{"compound": "clean (100) facet of Cu", "system": "reaction SiMe3(NMe2) → SiMe3* + NMe2* (SiMe3(NMe2) = (dimethylamino)trimethylsilane), 1.01 nm² cell", "method": "r²SCAN+rVV10", "remark": "not checked against measurements", "adsorbed-product state energy with respect to the isolated reactants [eV]": -0.81}
{"compound": "the reaction CH3C(O)O* → CH2C(O)O* + H* on Ir(111)", "method": "optB88-vdW//rev-vdW-DF2", "remark": "not checked against measurements", "energy change of the surface reaction, each species adsorbed on its own [eV]": 0.49}
{"compound": "reaction Rh(acac)3* + H* → Rh(acac)2* + Hacac* on Si-terminated MnP-type RhSi(011) (axes b < a < c)", "system": "Hacac: acetylacetone (enol), acac: acetylacetonate", "method": "r²SCAN+rVV10//rev-vdW-DF2", "remark": "this method puts whole depositions too far uphill", "energy change of the surface reaction, each species adsorbed on its own [eV]": -2.78}
{"compound": "clean germanium (001) surface with a 2×1 reconstruction", "system": "reaction P (adatom) + Ge (top layer) → P (top layer) + Ge (adatom) (an adatom's exchange into the top layer), 2.56 nm² cell", "method": "rev-vdW-DF2//r²SCAN+rVV10", "remark": "not checked against measurements", "E_rxn [eV]": -0.25}
{"compound": "OH- and NH-terminated β-Si3N4(0001) (6.0 OH/nm², 6.0 NH/nm²)", "system": "reaction O-H* + HfCl4 → O-HfCl3* + HCl at a full inhibitor layer of (dimethylamino)trimethylsilane (bound by SiMe3(NMe2) + H* → SiC3H9* + C2H7N; 2.0 per nm²), 1.50 nm² cell", "method": "rev-vdW-DF2//r²SCAN+rVV10", "remark": "not checked against measurements; the slab has a lower form", "reaction energy to the fully separated products, referenced to the separated reactants [eV]": 0.73}
{"compound": "reaction Al(C2H5)* → Al* + C2H5* on Al-terminated θ-CuAl2(001)", "method": "optB88-vdW//rev-vdW-DF2", "remark": "this method puts whole depositions too far uphill", "energy change of the surface reaction, each species adsorbed on its own [eV]": -0.26}
{"compound": "amorphous WO3 with 4.1 OH per nm² (a model of tungsten's native oxide)", "system": "reaction [C4H12NSi]H* + HfCl4 → [C4H12NSi]HfCl3* + HCl at a full inhibitor layer of bis(dimethylamino)dimethylsilane (bound by SiMe2(NMe2)2 + 2 H* → SiC4H13N* + C2H7N; 2.0 per nm²), 1.46 nm² cell", "method": "r²SCAN+rVV10", "remark": "not checked against measurements; a product has no bond to the surface, and might desorb; one patch of a glass that a learned potential made; other bonds change too; the reference layer relaxed to a lower form", "reaction energy to the fully separated products, referenced to the separated reactants [eV]": 0.44}
{"compound": "reaction Ni(iPr-dad)* → Ni(CH3CH(CH3)NCHCHNC(CH3)CH3)* + H* on Al/Ni-terminated NiAl(110)", "system": "iPr-dad: 1,4-diisopropyl-1,4-diazabutadiene", "method": "RPBE//rev-vdW-DF2", "remark": "this method puts whole depositions too far uphill", "energy change of the surface reaction, each species adsorbed on its own [eV]": 0.53}
{"compound": "amorphous Al2O3 with 7.2 OH per nm²", "system": "reaction AlMe3 → AlMe2* + Me* (AlMe3 = trimethylaluminium), 1.11 nm² cell", "method": "r²SCAN+rVV10", "remark": "not checked against measurements; one patch of a glass that a learned potential made; other bonds change too; the slab has a lower form", "energy change from isolated reactants to adsorbed products, surface annealed [eV]": -1.95}
{"compound": "the reaction SiH2N(CH3)2* → SiHN(CH3)2* + H* on Si-terminated PtSi(011) (axes b < a < c)", "method": "RPBE//rev-vdW-DF2", "remark": "not checked against measurements", "energy change of the surface reaction, each species adsorbed on its own [eV]": -0.42}
{"compound": "otherwise clean Si(001)-2×1 with one C atom substituted at the nearest equivalent top-layer site that is not bonded to the site", "system": "reaction SiH2* → SiH* + H* (decomposition of an adsorbed fragment; the group's H moves to a surface Si atom that is two bonds from its site) bridging the two atoms of one dimer (Si and Si), 2.36 nm² cell", "method": "RPBE//r²SCAN+rVV10", "remark": "not checked against measurements; the path was followed in a higher electronic state", "E_rxn [eV]": 0.19}
{"compound": "OH-terminated α-cristobalite SiO2(101), 4.9 single SiOH/nm²", "system": "reaction O-Hf(NEt2)3* → O-Hf(NEt2)(NEtCHMe)* + HNEt2 (hydrogen transfer between ligands; following O-H* + Hf(NEt2)4 → O-Hf(NEt2)3* + HNEt2; the grafted Hf is bonded to one O and one OH of the surface), 1.63 nm² cell", "method": "ωB97M-V//r²SCAN+rVV10", "remark": "not checked against measurements; other bonds change too", "reaction energy to the separated products [eV]": 1.98, "ΔE(ads. products), pre-desorption reaction energy [eV]": 0.74, "energy required to desorb the gaseous product [eV]": 1.24}
{"compound": "bare Mo(110)", "system": "reaction MoOCl4 → MoOCl3* + Cl* at a full inhibitor layer of butylphosphonic acid (bound by BuPO3H2 → PC4H10O3* + ½ H2; 5.9 per nm²), less one molecule per cell,, 1.54 nm² cell", "method": "r²SCAN+rVV10", "remark": "not checked against measurements; a product has no bond to the surface, and might desorb; the inhibitors move aside, over an unknown barrier; the reference layer relaxed to a lower form", "adsorbed-product state energy with respect to the isolated reactants [eV]": -2.44}
{"compound": "CH3NH2(ads) → CH2NH2(ads) + H(ads) on the Rh(111) surface", "method": "rev-vdW-DF2", "remark": "not checked against measurements", "energy change of the surface reaction, each species adsorbed on its own [eV]": -0.10}
{"compound": "reaction Al(acac)(CH3)2* → Al(CH3)2* + acac* on Al-terminated RuAl(100)", "system": "acac: acetylacetonate", "method": "optB88-vdW//rev-vdW-DF2", "remark": "this method puts whole depositions too far uphill", "energy change of the surface reaction, each species adsorbed on its own [eV]": 1.72}
{"compound": "conversion of adsorbed CH3C(C)C(CH2)CH3 and adsorbed oxygen into adsorbed CH3C(CH2)C(C)CH2 and adsorbed OH on Ru(10-15)", "method": "r²SCAN+rVV10//rev-vdW-DF2", "remark": "not checked against measurements", "energy change of the surface reaction, each species adsorbed on its own [eV]": -0.03}
{"compound": "reaction Mo((CH3)3CNH)((CH3)3CN)(NH3)* → Mo((CH3)3CN)(NH3)* + (CH3)3CNH* on Mo/N-terminated β-Mo2N(001)", "method": "RPBE//rev-vdW-DF2", "remark": "this method puts whole depositions too far uphill; the program warned about an electronic state", "energy change of the surface reaction, each species adsorbed on its own [eV]": 0.87}
{"compound": "amorphous silicon oxycarbide with 9% C and no H (modelled as Si42C10O64)", "system": "reaction Si-O + NH3 → Si-NH2 + H-O of one molecule with one Si-O bond, mean over 3 typical bonds", "method": "r²SCAN+rVV10", "remark": "this method missed its lab check on reaction energies; the glass is a bond-switching model; at some sites the attacked bond doesn't fully break", "product-state energy with the free molecule plus empty glass as the zero of energy (negative = more stable) [eV]": 0.90}
{"compound": "clean (110) facet of W", "system": "reaction HfCp2Me2 → Hf(C5H5)2Me* + Me* (HfCp2Me2 = bis(cyclopentadienyl)dimethylhafnium) at a full inhibitor layer of 3-hexyne (bound by hexyne → C6H9* + ½ H2; 3.4 per nm²), less one molecule per cell,, 1.48 nm² cell", "method": "optB88-vdW//r²SCAN+rVV10", "remark": "not checked against measurements; other bonds change too", "adsorbed-product state energy with respect to the isolated reactants [eV]": 0.89}
{"compound": "surface reaction Si2H6(ads) + I(ads) → SiH3SiH2(ads) + HI(ads) on Si-terminated TiSi(210) (lattice parameters b < c < a)", "method": "RPBE//rev-vdW-DF2", "remark": "not checked against measurements; an adsorbate has partly split", "energy change of the surface reaction, each species adsorbed on its own [eV]": 0.72}
{"compound": "reaction Ta((CH3)3CNH)(NH)* + H* → Ta(NH)* + (CH3)3CNH2* on N-terminated ε-TaN(10-11)", "method": "RPBE//rev-vdW-DF2", "remark": "this method puts whole depositions too far uphill", "energy change of the surface reaction, each species adsorbed on its own [eV]": 0.93}
{"compound": "elementary step Ir(CH3)(CO)3* → Ir(CO)3* + CH3* on IrAl(110) with mixed Al/Ir termination", "method": "optB88-vdW//rev-vdW-DF2", "remark": "this method puts whole depositions too far uphill", "energy change of the surface reaction, each species adsorbed on its own [eV]": -0.16}
{"compound": "otherwise clean Si0.5Ge0.5(001)-2×1, strained to the lattice of Si (−2.0%)", "system": "reaction GeH2* → GeH* + H* (decomposition of an adsorbed fragment; the group's H moves to a surface Ge atom that is bonded to its site) bridging neighbouring atoms of two dimers in one row (Si and Si), 2.36 nm² cell", "method": "r²SCAN+rVV10", "remark": "not checked against measurements; one random arrangement of the alloy", "reaction energy into the product at the optimal site identified [eV]": -0.44}
{"compound": "borophosphosilicate glass with three B and two P to 14 Si (modelled as Si28B6P4O75)", "system": "reaction B-O + H2O → B-OH + H-O of one molecule with one B-O bond, mean over 3 typical bonds", "method": "r²SCAN+rVV10", "remark": "this method missed its lab check on reaction energies; the glass is a bond-switching model", "product-state energy with the free molecule plus empty glass as the zero of energy (negative = more stable) [eV]": -0.31}
{"compound": "otherwise clean Ge(001)-2×1, with one Sb atom as the first atom's partner in its dimer", "system": "reaction H* + H* → H2(g) (recombinative desorption) at neighbouring atoms of two dimers in one row (Ge-H and Ge-H), 2.56 nm² cell", "method": "rev-vdW-DF2//r²SCAN+rVV10", "remark": "not checked against measurements", "reaction energy to the separated products [eV]": 0.88, "ΔE(ads. products), pre-desorption reaction energy [eV]": 0.82, "energy required to desorb the gaseous product [eV]": 0.06}
{"compound": "amorphous TiO2 surface with an OH density of 4.1 nm⁻²", "system": "reaction [C4H9S]* + Ru(EtCp)2 → EtCp* + [C4H9S]Ru(EtCp) (Ru(EtCp)2 = bis(ethylcyclopentadienyl)ruthenium) at a full inhibitor layer of butanethiol (bound by BuSH + OH* → C4H9S* + H2O; 2.7 per nm²), 1.46 nm² cell", "method": "r²SCAN+rVV10", "remark": "not checked against measurements; one patch of a glass that a learned potential made; the separated products may be too high", "reaction energy to the fully separated products, referenced to the separated reactants [eV]": 1.64}
{"compound": "hydrogenated amorphous silicon carbide (SiC:H) with 42% H (modelled as Si40C44H60)", "system": "reaction Si-Si + H2 → Si-H + H-Si of one molecule with one Si-Si bond, at one 2.49 Å bond picked for a low product, with the attacked Si bonded to 3 C and 1 Si, and the leaving Si to 1 H, 2 C and 1 Si at angles of 96°, 107° and 119° to the bond", "method": "r²SCAN+rVV10", "remark": "this method missed its lab check on reaction energies; the glass is a bond-switching model", "product-state energy with the free molecule plus empty glass as the zero of energy (negative = more stable) [eV]": -0.83}
{"compound": "reaction AlCpI2* → AlCpI* + I* on Al/Sc-terminated Al3Sc(111)", "method": "rev-vdW-DF2", "remark": "this method puts whole depositions too far uphill", "energy change of the surface reaction, each species adsorbed on its own [eV]": -0.12}
{"compound": "decomposition CH3NH* → CH3N* + H* over Al-terminated γ-TiAl(110)", "method": "RPBE//rev-vdW-DF2", "remark": "not checked against measurements", "energy change of the surface reaction, each species adsorbed on its own [eV]": -0.21}
{"compound": "the reaction CH3NH* → CH2NH* + H* on Ni/Si-terminated NiSi(010) (axes b < a < c)", "method": "optB88-vdW//rev-vdW-DF2", "remark": "not checked against measurements", "energy change of the surface reaction, each species adsorbed on its own [eV]": -0.29}
{"compound": "dissociation of adsorbed CH3NC(CH3)N into adsorbed CH3CNCH3 and adsorbed N on the Ru/Si-terminated (110) surface of CsCl-type RuSi", "method": "rev-vdW-DF2", "remark": "not checked against measurements", "energy change of the surface reaction, each species adsorbed on its own [eV]": 0.21}
{"compound": "dissociation step AlH(N(CH3)2)(ad) → AlH(ad) + N(CH3)2(ad) on the Al-terminated Al3Ti(110) slab", "method": "r²SCAN+rVV10//rev-vdW-DF2", "remark": "this method puts whole depositions too far uphill", "energy change of the surface reaction, each species adsorbed on its own [eV]": 0.30}